Computed values

| Crystal | Space group | System | Functional | E_strained − E_unstrained [meV/atom] | Mean in-plane stress σ∥ (positive = tensile) [GPa] |
|---|---|---|---|---|---|
| ordered Zr0.5Ti0.5O2 | Pmn21, No. 31 | +1% (001) biaxial strain | PBE | 1.059 | 0.888 |